Calculated properties

DD-RSH-CAM run on AcCuOTe (space group P4/nmm), +2% biaxial strain in the (001) plane finished: computed smallest direct gap = 2.607 eV
DFT (LDA) run on Ca2Co3Pt (space group R-3m) finished: net moment = 0.36 μB/atom